Simulation summary

Task: estimate the DFT-PBEsol result for Ba3Sr3P3I2Cl [Cm, #8] (remark: doubtful).
Answer: effective mass of electrons 0.46 mₑ